Calculated properties

When ZrWGeS₆ in P3m1, trigonal is calculated with r2SCAN+rVV10, the lowest optical phonon frequency at Γ (imaginary shown as negative) is 26.41 1/cm.

When BeZn₃Se₄ in Pm, monoclinic (+1.6% isotropic strain within the (010) plane) is calculated with PBEsol, the lowest optical phonon frequency at Γ (imaginary shown as negative) is 55.83 1/cm, the average high-frequency dielectric constant is 6.965 and the long-wavelength refractive index n_∞ averaged over polarisation directions is 2.639.

When Cu₆As₂O₆SeS in R3, rhombohedral is calculated with PBEsol, the mean density of states in a window of roughly ±0.4 eV centred on E_F is 0.375 states/eV per atom.

We ran PBEsol on WHfO₄ in Imm2, orthorhombic and found that its ρ_calc is 6.018 g/cm^3, its average nearest-neighbor distance is 1.926 Å, its lattice parameter a is 3.958 Å, its lattice constant b is 6.432 Å, its c lattice constant is 9.242 Å and its average distance from the Hf site to its 5 nearest neighbors is 2.020 Å.

We ran PBEsol on CaInSe₂ in P4/mmm, tetragonal (remark: without LO-TO splitting) and found that its highest phonon wavenumber at q = 0 (without LO–TO splitting) is 197 1/cm.

We ran optB88-vdW on ordered Cd₀.₅Hg₀.₅S in P4̄m2, tetragonal (at 2 GPa) (remark: without LO-TO splitting) and found that its highest phonon wavenumber at q = 0 (without LO–TO splitting) is 288 1/cm.

We ran HSE06 on double perovskite MgLa₂GeO₆ (at 20 GPa) and found that its theoretical bandgap energy is 5.97 eV.

We ran SOGGA on Lu₂InS in R3̄m, rhombohedral and found that its cell volume per atom is 22.1 Å3/atom.